Calculated properties

wurtzite manganese selenide(10-10) surface, slab thickness = 14.3 Å by PBEsol+DMFT (remark: not the ground state) => largest lasting moment of a d shell in the paramagnet 4.832 μB, largest instantaneous moment of a d shell 4.850 μB
CoAgAl2 [P-3m1, trigonal] by PBEsol+DMFT => largest lasting moment of a d shell in the paramagnet 0.388 μB, largest instantaneous moment of a d shell 1.403 μB, mass enhancement of the quasiparticles 1.728
MnSnSe4 [C2/m, monoclinic], neutral V_{Sn}, periodic cell with 36 atoms by PBEsol+DMFT => largest lasting moment of a d shell in the paramagnet 3.253 μB, largest instantaneous moment of a d shell 3.474 μB
trirutile Ta2VO6 by PBEsol+DMFT (remark: not the ground state) => largest lasting moment of a d shell in the paramagnet 2.895 μB, largest instantaneous moment of a d shell 2.996 μB
Cu2WO5 [C2/m, monoclinic], P_{O} (4-fold site), 1/20 substitution by PBEsol+DMFT => largest lasting moment of a d shell in the paramagnet 0.890 μB, largest instantaneous moment of a d shell 0.963 μB
Fe5Ni7 [C2/m] by PBEsol+DMFT => largest lasting moment of a d shell in the paramagnet 2.164 μB, largest instantaneous moment of a d shell 2.537 μB
ScMnRuSi2 [I-4m2, tetragonal] by PBEsol+DMFT => largest lasting moment of a d shell in the paramagnet 2.604 μB, largest instantaneous moment of a d shell 2.973 μB
KCoCl3 [P6_3/mmc, hexagonal] by PBEsol+DMFT => largest lasting moment of a d shell in the paramagnet 2.881 μB, largest instantaneous moment of a d shell 2.902 μB
Sc3FeGa3Sn2 [P-62m, hexagonal], neutral Fe_{Ga}, periodic cell with 27 atoms by PBEsol+DMFT => largest lasting moment of a d shell in the paramagnet 1.903 μB, largest instantaneous moment of a d shell 2.393 μB
Zr6FeAl2 [P-62m, hexagonal], neutral V_{Al}, periodic cell with 27 atoms by PBEsol+DMFT => largest lasting moment of a d shell in the paramagnet 0.195 μB, largest instantaneous moment of a d shell 1.783 μB
ScHfRhZn [F-43m, cubic] by PBEsol+DMFT => largest lasting moment of a d shell in the paramagnet 0.043 μB, largest instantaneous moment of a d shell 1.223 μB
CaRhPtGa2 [P4/nmm, tetragonal] by PBEsol+DMFT => largest lasting moment of a d shell in the paramagnet 0.000 μB, largest instantaneous moment of a d shell 1.121 μB, mass enhancement of the quasiparticles 1.024